DFT results

ωB97X-D3(BJ) predicts that an intermediate of the gas-phase ligand exchange MoO2Cl2 + BH3 → MoH(O)2Cl + BH2Cl (singlet, whose only reacting bonds are the old Mo-Cl and the new Mo-H, off the path) has a Mo-Cl distance (bond that the reaction breaks) of 2.28 Å, a Mo-Cl Mayer bond order (bond that the reaction breaks) of 1.02, a B-H distance (bond that the reaction breaks) of 2.81 Å, a B-H Mayer bond order (bond that the reaction breaks) of 0.00, a Mo-H distance (bond that the reaction forms) of 1.66 Å and a Mo-H Mayer bond order (bond that the reaction forms) of 0.92.
ωB97X-D3(BJ) gives the gas-phase ligand exchange MoCl4 + BH3 → MoHCl3 + BH2Cl a Mo-Cl distance (reacting bond in the first reactant) of 2.22 Å, a Mo-Cl Mayer bond order (reacting bond in the first reactant) of 1.12, a Hirshfeld charge on the Mo in the first reactant of 0.61 e, a B-H distance (reacting bond in the second reactant) of 1.20 Å, a B-H Mayer bond order (reacting bond in the second reactant) of 0.98 and a Hirshfeld charge on the B in the second reactant of 0.18 e.
ωB97X-D3(BJ) gives gaseous MoCl(NH2)⁻ (sextet, anion of: amidochloromolybdenum) (remark: a ground state's spin is unsure) a Mo-Cl distance of 2.484 Å, a Mo-N distance of 2.107 Å and a Cl-Mo-N angle of 175 degrees.
ωB97X-D3(BJ) gives the vapor-phase ligand metathesis of MoO2I2 with SiH2Cl2 giving MoO2ClI and SiH2ClI a Mo-Cl distance (new bond in the first product) of 2.24 Å, a Mo-Cl Mayer bond order (new bond in the first product) of 1.00, a Hirshfeld charge on the Mo in the first product of 0.82 e, a Si-I distance (new bond in the second product) of 2.41 Å, a Si-I Mayer bond order (new bond in the second product) of 1.18 and a Hirshfeld charge on the Si in the second product of 0.30 e.
ωB97X-D3(BJ) predicts that the product complex of the gas-phase ligand exchange MoCl4 + Al(N(CH3)2)3 → Mo(N(CH3)2)Cl3 + Al(N(CH3)2)2Cl (triplet) has a Mo-Cl distance (bond that the reaction breaks) of 3.98 Å, a Mo-Cl Mayer bond order (bond that the reaction breaks) of 0.00, a Al-N distance (bond that the reaction breaks) of 1.95 Å, a Al-N Mayer bond order (bond that the reaction breaks) of 0.57, a Mo-N distance (bond that the reaction forms) of 2.06 Å and a Mo-N Mayer bond order (bond that the reaction forms) of 0.75.
ωB97X-D3(BJ) gives gaseous MoCl(OEt)⁺ (quartet, cation of: chloro(ethoxo)molybdenum) a Mo-Cl distance of 2.192 Å, a Mo-O distance of 1.761 Å and a Cl-Mo-O angle of 138 degrees.
ωB97X-D3(BJ) gives gaseous MoClBr⁻ (sextet, anion of: bromochloromolybdenum) a Mo-Cl distance of 2.429 Å, a Mo-Br distance of 2.569 Å and a Br-Mo-Cl angle of 180 degrees.
ωB97X-D3(BJ) gives the reactant-side complex on the gas-phase pathway from MoCl5 + cyclo[NHSiH2NHSiH2] to Mo(NHSiH2NHSiH2Cl)Cl4 (doublet; second reactant: a molecular model of a silazane ring of two Si; surface modeled: silicon nitride) a Mo-Cl distance (bond that the reaction breaks) of 2.31 Å, a Mo-Cl Mayer bond order (bond that the reaction breaks) of 1.08, a Si-N distance (bond that the reaction breaks) of 1.81 Å, a Si-N Mayer bond order (bond that the reaction breaks) of 0.84, a Mo-N distance (bond that the reaction forms) of 2.22 Å and a Mo-N Mayer bond order (bond that the reaction forms) of 0.47.
ωB97X-D3(BJ) predicts that gaseous MoCl4(NCMe)2⁻ (quartet, anion of: bis(acetonitrile)tetrachloromolybdenum) has a Mo-Cl distance (center to ligand) of 2.423 Å, a Mo-N distance (center to ligand) of 2.130 Å, a smallest Cl-Mo-Cl angle of 90 degrees, a largest Cl-Mo-Cl angle of 180 degrees, a Cl-Mo-N angle of 90 degrees and a N-Mo-N angle of 180 degrees.
ωB97X-D3(BJ) gives the reactant complex of the gas-phase protolysis MoCl5 + HN(CH3)2 → Mo(N(CH3)2)Cl4 + HCl (doublet) a Mo-Cl distance (bond that the reaction breaks) of 2.29 Å, a Mo-Cl Mayer bond order (bond that the reaction breaks) of 1.07, a H-N distance (bond that the reaction breaks) of 1.02 Å, a H-N Mayer bond order (bond that the reaction breaks) of 0.94, a Mo-N distance (bond that the reaction forms) of 2.31 Å and a Mo-N Mayer bond order (bond that the reaction forms) of 0.44.
ωB97X-D3(BJ) predicts that the gas-phase ligand exchange MoF6 + TiCl4 → MoClF5 + TiCl3F has a Mo-Cl distance (new bond in the first product) of 2.24 Å, a Mo-Cl Mayer bond order (new bond in the first product) of 1.19, a Hirshfeld charge on the Mo in the first product of 1.06 e, a Ti-F distance (new bond in the second product) of 1.73 Å, a Ti-F Mayer bond order (new bond in the second product) of 1.03 and a Hirshfeld charge on the Ti in the second product of 0.52 e.
ωB97X-D3(BJ) gives gaseous MoCl2(PMe3)2 (name: dichlorobis(trimethylphosphine)molybdenum) (remark: a ground state's spin is unsure) a Mo-Cl distance (center to ligand) of 2.399 Å, a Mo-P distance (center to ligand) of 2.527 Å, a Cl-Mo-Cl angle of 180 degrees, a smallest Cl-Mo-P angle of 87 degrees, a largest Cl-Mo-P angle of 93 degrees and a P-Mo-P angle of 180 degrees.
ωB97X-D3(BJ) predicts that the insertion reaction MoCl4 + SiF2 → Mo(SiClF2)Cl3 in the gas phase has a Mo-Cl distance (broken bond, in the product) of 3.69 Å, a Mo-Cl Mayer bond order (broken bond, in the product) of 0.05, a Mo-Si distance (new bond in the product) of 2.44 Å, a Mo-Si Mayer bond order (new bond in the product) of 1.03, a Si-Cl distance (new bond in the product) of 2.03 Å and a Si-Cl Mayer bond order (new bond in the product) of 1.20.
ωB97X-D3(BJ) gives gaseous MoCl(NMe2)⁻ (sextet, anion of: chloro(dimethylamido)molybdenum) (remark: a ground state's spin is unsure) a Mo-Cl distance of 2.474 Å, a Mo-N distance of 2.107 Å and a Cl-Mo-N angle of 180 degrees.
ωB97X-V gives the gas-phase MoCl5 + BH3 ligand-exchange product complex before dissociation into MoHCl4 and BH2Cl (doublet) a Mo-Cl distance (bond that the reaction breaks) of 3.83 Å, a Mo-Cl Mayer bond order (bond that the reaction breaks) of 0.03, a B-H distance (bond that the reaction breaks) of 2.86 Å, a B-H Mayer bond order (bond that the reaction breaks) of 0.00, a Mo-H distance (bond that the reaction forms) of 1.65 Å and a Mo-H Mayer bond order (bond that the reaction forms) of 0.87.
ωB97X-D3(BJ) gives an intermediate of the gas-phase reaction MoCl5 + Si(NH2)3 → MoCl4 + SiCl(NH2)3 (triplet, with both the old and the new bonds, off the path; second reactant: a molecular model of a K centre, which is a threefold Si with an unpaired electron; surface modeled: silicon nitride) a Mo-Cl distance (bond that the reaction breaks) of 2.41 Å, a Mo-Cl Mayer bond order (bond that the reaction breaks) of 0.61, a Si-Cl distance (bond that the reaction forms) of 2.25 Å and a Si-Cl Mayer bond order (bond that the reaction forms) of 0.67.
ωB97X-D3(BJ) predicts that gaseous MoClBr4⁻ (triplet, anion of: tetrabromochloromolybdenum) has a Mo-Cl distance of 2.257 Å, a shortest Mo-Br distance (center to ligand) of 2.405 Å, a longest Mo-Br distance (center to ligand) of 2.520 Å, a smallest Br-Mo-Br angle of 90 degrees, a largest Br-Mo-Br angle of 180 degrees and a smallest Br-Mo-Cl angle of 90 degrees.
ωB97X-D3(BJ) predicts that the reactant complex of the gas-phase protolysis MoOCl4 + HN(CH3)2 → MoO(N(CH3)2)Cl3 + HCl (singlet) has a Mo-Cl distance (bond that the reaction breaks) of 2.31 Å, a Mo-Cl Mayer bond order (bond that the reaction breaks) of 1.04, a H-N distance (bond that the reaction breaks) of 1.02 Å, a H-N Mayer bond order (bond that the reaction breaks) of 0.94, a Mo-N distance (bond that the reaction forms) of 2.48 Å and a Mo-N Mayer bond order (bond that the reaction forms) of 0.32.
ωB97X-D3(BJ) predicts that the product complex of the gas-phase ligand exchange MoCl5 + SiH(CH3)3 → MoHCl4 + SiCl(CH3)3 (doublet) has a Mo-Cl distance (bond that the reaction breaks) of 2.72 Å, a Mo-Cl Mayer bond order (bond that the reaction breaks) of 0.39, a Si-H distance (bond that the reaction breaks) of 2.83 Å, a Si-H Mayer bond order (bond that the reaction breaks) of 0.00, a Mo-H distance (bond that the reaction forms) of 1.64 Å and a Mo-H Mayer bond order (bond that the reaction forms) of 0.90.
ωB97X-D3(BJ) predicts that gaseous MoCl(PMe3)2 (name: chlorobis(trimethylphosphine)molybdenum) has a Mo-Cl distance of 2.344 Å, a Mo-P distance (center to ligand) of 2.368 Å, a smallest Cl-Mo-P angle of 133 degrees, a largest Cl-Mo-P angle of 137 degrees and a P-Mo-P angle of 90 degrees.
ωB97X-D3(BJ) predicts that the gas-phase silylation TS for MoOCl4 + Si2Cl6 → MoO(SiCl3)Cl3 + SiCl4 (singlet path) has a Mo-Cl distance (breaking bond) of 2.71 Å, a Mo-Cl Mayer bond order (breaking bond) of 0.43, a Si-Si distance (breaking bond) of 2.78 Å, a Si-Si Mayer bond order (breaking bond) of 0.48, a Mo-Si distance (forming bond) of 3.26 Å and a Mo-Si Mayer bond order (forming bond) of 0.23.
ωB97X-D3(BJ) predicts that the reactant complex of the gas-phase reaction MoCl5 + B(OH)(OSiH3)2 → Mo(OB(OSiH3)2)Cl4 + HCl (doublet; second reactant: a molecular model of boron's hydroxyl; surface modeled: silica) has a Mo-Cl distance (bond that the reaction breaks) of 2.27 Å, a Mo-Cl Mayer bond order (bond that the reaction breaks) of 1.16, a H-O distance (bond that the reaction breaks) of 0.97 Å, a H-O Mayer bond order (bond that the reaction breaks) of 0.87, a Mo-O distance (bond that the reaction forms) of 2.27 Å and a Mo-O Mayer bond order (bond that the reaction forms) of 0.20.
ωB97X-V predicts that the transition state for gas-phase ligand exchange between MoOCl4 and AlH3 to give MoH(O)Cl3 and AlH2Cl (singlet path, step 2 of 2) has a Mo-Cl distance (bond that the reaction breaks) of 2.70 Å, a Mo-Cl Mayer bond order (bond that the reaction breaks) of 0.48, a Al-H distance (bond that the reaction breaks) of 1.93 Å, a Al-H Mayer bond order (bond that the reaction breaks) of 0.19, a Mo-H distance (bond that the reaction forms) of 1.72 Å and a Mo-H Mayer bond order (bond that the reaction forms) of 0.72.